Calculated properties

- La₁₀Bi₈O₂₇ (P1, #1): r2SCAN ρ_calc 7.10 g/cm^3, energy relative to competing phases 3 meV atom⁻¹, E_coh per atom 5.65 eV per atom
- Ag₁₆Ta₁₅TcO₄₈ (P1, #1): r2SCAN ρ_calc 9.12 g/cm^3, energy relative to competing phases 23 meV atom⁻¹, E_coh per atom 6.00 eV per atom, D(EF) 0.00 per eV per atom
- SbPO₄ (antimony phosphate) (P2₁/m, #11): vdW-DF-cx ρ_calc 4.46 g/cm^3, energy relative to competing phases -68 meV atom⁻¹ [lab value: density 4.45 g/cm³ (X-ray density)]
- Co₂CuGe₂ (Pmma, #51): r2SCAN ρ_calc 8.62 g/cm^3, energy relative to competing phases 25 meV atom⁻¹, E_coh per atom 4.28 eV per atom, D(EF) 0.41 per eV per atom
- GaSnF₅ (C2/c, #15): r2SCAN ρ_calc 4.81 g/cm^3, energy relative to competing phases 20 meV atom⁻¹, E_coh per atom 4.17 eV per atom
- BaSnF₆ (barium hexafluorostannate) (R3̄, #148): r2SCAN ρ_calc 5.25 g/cm^3, energy relative to competing phases -106 meV atom⁻¹, E_coh per atom 4.66 eV per atom
- MnRuSn₄ (I422, #97): r2SCAN ρ_calc 8.71 g/cm^3, energy relative to competing phases 40 meV atom⁻¹, E_coh per atom 3.83 eV per atom, D(EF) 0.44 per eV per atom
- Ba₂As₂Se₅ (P2₁, #4): r2SCAN ρ_calc 5.02 g/cm^3, energy relative to competing phases -41 meV atom⁻¹, E_coh per atom 3.71 eV per atom
- YZr₄N₄ (I4/m, #87): r²SCAN+rVV10 ρ_calc 6.76 g/cm^3, energy relative to competing phases 37 meV atom⁻¹, E_coh per atom 7.08 eV per atom, D(EF) 0.33 per eV per atom
- UReB₄ (Pbam, #55): r²SCAN+rVV10 ρ_calc 12.62 g/cm^3, energy relative to competing phases -10 meV atom⁻¹, E_coh per atom 7.11 eV per atom, D(EF) 0.36 per eV per atom
- Sc₂Zr₃C₄ (C2/m, #12): PBEsol ρ_calc 5.36 g/cm^3, energy relative to competing phases 18 meV atom⁻¹, D(EF) 0.49 per eV per atom
- NaAlSe₂ (I4/mcm, #140): r2SCAN ρ_calc 3.73 g/cm^3, energy relative to competing phases 24 meV atom⁻¹, E_coh per atom 3.64 eV per atom
- NiIrP (Pnma, #62): r2SCAN ρ_calc 12.25 g/cm^3, energy relative to competing phases 89 meV atom⁻¹, E_coh per atom 5.49 eV per atom, D(EF) 0.28 per eV per atom
- CaPdF₆ (R3̄, #148): r²SCAN+rVV10 ρ_calc 3.98 g/cm^3, energy relative to competing phases -74 meV atom⁻¹, E_coh per atom 4.05 eV per atom [lab value: density 3.81 g/cm³ (LiSbF6 type, X-ray)]
- Cu4Hg8Ga3RhS16 (I-4): r2SCAN ρ_calc 6.35 g/cm^3, energy relative to competing phases 66 meV atom⁻¹, E_coh per atom 2.90 eV per atom, D(EF) 0.10 per eV per atom
- ScSnO (P4/nmm, #129): r2SCAN ρ_calc 5.48 g/cm^3, energy relative to competing phases 165 meV atom⁻¹, E_coh per atom 5.51 eV per atom, D(EF) 0.18 per eV per atom
- CaHf4N5 (R-3m): r2SCAN ρ_calc 11.31 g/cm^3, energy relative to competing phases 18 meV atom⁻¹, E_coh per atom 7.01 eV per atom, D(EF) 0.25 per eV per atom
- MgRuSb (F4̄3m, #216): r²SCAN+rVV10 ρ_calc 6.96 g/cm^3, energy relative to competing phases 209 meV atom⁻¹, E_coh per atom 3.91 eV per atom, D(EF) 0.61 per eV per atom
- Li₃ScCl₆ (C2, #5): r2SCAN ρ_calc 2.22 g/cm^3, energy relative to competing phases 1 meV atom⁻¹, E_coh per atom 3.87 eV per atom
- Ag₂Zn₂F₇ (Fd3̄m, #227): r2SCAN ρ_calc 5.70 g/cm^3, energy relative to competing phases 11 meV atom⁻¹, E_coh per atom 3.30 eV per atom, D(EF) 0.23 per eV per atom
- SrTi₇Ta₈C₁₆ (P1̄, #2): PBEsol ρ_calc 9.85 g/cm^3, energy relative to competing phases 153 meV atom⁻¹, D(EF) 0.29 per eV per atom
- CsNdS2 (P63/mmc): r2SCAN ρ_calc 4.52 g/cm^3, energy relative to competing phases -158 meV atom⁻¹
- spinel MgSc2Se4 (Fd-3m): r²SCAN+rVV10 ρ_calc 4.14 g/cm^3, energy relative to competing phases 0 meV atom⁻¹, E_coh per atom 4.83 eV per atom
- Ag₁₆Cu₈AuO₄(PO₄)₇ (P1, #1): r2SCAN ρ_calc 6.29 g/cm^3, energy relative to competing phases 117 meV atom⁻¹, E_coh per atom 4.15 eV per atom